DFT results

Si(001)-(2×1)-H surface with SB steps (rebonded), reaction H* + H* → H2(g) (recombinative desorption) at two neighbouring rebonded atoms at a step's foot (Si-H and Ge-H), A = 4.73 nm² per surface cell | r2SCAN+rVV10 | R(H-H) in the transition-state geometry, new bond: 0.79 Å | TS bond length of the Si–H bond that is cleaved: 2.34 Å | TS bond length of the Ge–H bond that is cleaved: 2.37 Å | lower limit of the transition-state imaginary frequency: 226 cm-1